{"formula": "Zn3MnS4", "sg": "P3m1, no. 156", "xc": "r²SCAN+rVV10", "bulk elastic modulus [GPa]": 76}
{"formula": "KBiO2", "sg": "C2/c", "xc": "DFT-r2SCAN", "bulk elastic modulus [GPa]": 33}
{"formula": "Y3Ni (010) surface", "sg": "Pnma, no. 62", "xc": "DFT-r2SCAN", "surface energy per unit area [J/m²]": 1.1}
{"formula": "Zn2SnSe4", "sg": "I-4, no. 82", "xc": "DFT-r2SCAN", "ρ [g/cm3]": 5.23, "cohesive energy (E_coh) [eV atom⁻¹]": 2.98}
{"formula": "Ti3InC2 MAX phase", "xc": "DFT-r2SCAN", "total magnetic moment per atom [μB per atom]": 0.0}
{"formula": "Rh6Pb2B", "sg": "Fm-3m", "xc": "the RPA on formation and cohesion (on r²SCAN's orbitals)", "RPA cohesive energy [eV atom⁻¹]": 5.24, "RPA formation energy [eV atom⁻¹]": -0.19}
{"formula": "Y6BiSe4", "sg": "Cmcm, no. 63", "xc": "DFT-r2SCAN", "atomic volume [Å3/atom]": 26}
{"formula": "Fe4Ni", "sg": "I4/m, no. 87", "case": "double counting: fixed, bands: r2scan, kelvin: 300", "xc": "r²SCAN+DMFT at 300 K with a fixed double counting, paramagnetic", "paramagnetic DMFT band gap [eV]": 0.0, "largest PM-state long-lived site magnetic moment along one axis calculated with DMFT [Bohr magnetons]": 1.85, "highest DMFT-calculated instantaneous local moment along the quantization axis [Bohr magnetons]": 2.41}